Pb4SnSe2Te3 (R-3m, rhombohedral) | GFN1-xTB (tight binding) | mean atomic volume: 28 A^3/atom
NiNb2S4Se2 (C2/m), +2.4% shear strain between [001] and [010] | HSE06+D3(BJ) | DOS within ~0.2 eV of E_F: 0.140 states/eV per atom
NaInHfF6 (P312, trigonal), biaxial ε_∥ = +3%, (10-10) plane | BLYP (remark: doubtful) | effective mass of electrons: 0.75 m₀
MgSn3C4N8 (R-3m, rhombohedral), in the unit cell of MgZn3C4N8 | LAK | calculated band gap: 0.0 eV
IrPt5 (C2/m, monoclinic), P = 16 GPa | MS1 | mean atomic volume: 14 A^3/atom
ZnGa2AsPO7 (R3) | HSE06 hybrid DFT | calculated band gap: 4.0 eV
TiZnCd2 (P4/mmm, tetragonal) | HSE06 hybrid DFT | calculated band gap: 0.0 eV
H-type La2Si2O7 (P-1), +1.6% uniaxial strain along [010] | r2SCAN meta-GGA | strain energy per atom: 1.512 meV/atom | σ_uniaxial (tensile > 0): 2.267 GPa
In6GaAlN8 (P3m1), +2.4% biaxial strain in the (0001) plane | DFT (PBEsol) | strain energy per atom: 13.65 meV/atom | mean in-plane stress (negative in compression): 6.332 GPa
kesterite Cu2ZnSiS4 | r2SCAN meta-GGA | single-crystal elastic constant C13: 72.15 GPa | single-crystal elastic constant C33: 121.0 GPa | single-crystal elastic constant C44: 52.54 GPa | polycrystalline Poisson's ratio ν (Hill average): 0.306 | longitudinal wave velocity of the polycrystalline aggregate: 5.865 km/s | transverse acoustic velocity v_T in polycrystalline form: 3.098 km/s
Ba2CoPO6 (Fm-3m, cubic), AFM stacking of FM (001) layers | PBEsol+SOC | net magnetization: 0.0 μB per atom
ordered CdS0.25Se0.25Te0.5 (I-42m, tetragonal) | PET-MAD-S 1.6 (machine-learned potential) | mean atomic volume: 31 A^3/atom
TaCo4Al5 (P4/mmm, tetragonal) | HSE06 hybrid DFT | mean atomic volume: 12 A^3/atom
Mo3Au2 (I4/mmm, tetragonal), in the unit cell of Nb3Au2 | HISS+SOC | DOS within ~0.2 eV of E_F: 0.433 states/eV per atom
NaTaO2 (P63/mmc, hexagonal) | MACE-MPA-0 (machine-learned potential) (remark: without LO-TO splitting) | maximum zone-center phonon frequency (no LO-TO splitting): 607 cm-1
LuTaS4 (P2/m) | r²SCAN+D3(BJ)+SOC | formation energy per atom: -1.6 eV atom⁻¹